Computed values

Calculations on Sb_S in wurtzite CdS (substitution level 1/18) with PBE+D3(BJ) yield a largest spin moment on one atom of 0.196 μB.